DFT results

compound; system; functional; remark; ΔV (electrostatic potential averaged over atomic sites, layer 2 − layer 1, counted from the bottom) [mV]; ΔV (electrostatic potential averaged over atomic sites, layer 3 − layer 2, counted from the bottom) [mV]; ΔV (electrostatic potential averaged over atomic sites, layer 4 − layer 3, counted from the bottom) [mV]; ΔV (electrostatic potential averaged over atomic sites, layer 5 − layer 4, counted from the bottom) [mV]
5-layer stack of BN in Ab Bc Ca Ab Bc stacking; stacking sequence read from the bottom up, capital letters denote anions; optB86b-vdW; not checked against measurements; 163.1; 147.1; 145.0; 117.9